At the RPBE//r2SCAN+rVV10 level, the reaction CoCp2 → Co(C5H5)* + C5H5* (dissociative adsorption) on clean cobalt (0001) surface (surface cell area 0.84 nm²) (remark: not checked against measurements) shows a binding energy before reaction (negative if bound) of 0.77 eV, a reaction energy ΔE, separated reactants → product of -0.28 eV and a reaction energy relative to the separated reactants, product at the best site found of -0.66 eV.

According to rev-vdW-DF2, the band of the antisymmetric Hf-Cl stretch of Cl bonded to Hf (mixed with the torsion of OH bonded to Si; one mode per cell) at the reacting site before the step O-HfCl3* + H2 → O-HfHCl2* + HCl (earlier: HfCl4 binds at O-H and loses Cl as HCl) on α-cristobalite SiO2(101) with 4.9 single silanols per nm² (1.6 nm² cell) (remark: such values missed their lab check in r2SCAN+rVV10; less sure, as it couples to atoms that were held) has an ω_harm of 353 cm⁻¹.

According to r2SCAN+rVV10, initially bare Si0.5Ge0.5(100)-p(2×2) with buckled dimers after adsorption of 8.2 Cl per nm² (surface unit cell of 1.23 nm²) (remark: a rebuilt layer, which a real surface needn't reach; one random arrangement of the alloy; this method missed its lab check on level shifts) has a valence band maximum of the slab's upper half relative to vacuum of -5.71 eV and an E_CBM − E_vac for the slab's top half of -4.69 eV.

According to harmonic transition-state theory on rev-vdW-DF2, CHC(a) → CH(a) + C(a), NiAl(100), Al termination (remark: this method missed its lab check on barriers) has a log10 k_f(200 °C) in s⁻¹ of -2.8, a log10 k_f(300 °C) in s⁻¹ of -0.1, a log10 k_f(400 °C) in s⁻¹ of 1.9 and a log10 of the reverse reaction rate per site in s⁻¹ at unit coverages and 300 °C of -6.9.